First-principles data

| Formula | Functional | Shortest nearest-neighbor distance across the interface [angstrom] | Dipole-induced potential shift at the interface [eV] |
|---|---|---|---|
| Ba3In2O6(001) grown on tetragonal PbTiO3(210) | r²SCAN+rVV10 | 1.93 | -1.61 |
| NbGe2(10-10) grown on CaH2(100) | r²SCAN+rVV10 | 1.91 | 0.60 |